First-principles data

At the r2SCAN level, D0a TiCu3 shows a ΔHf of -0.09 eV/atom.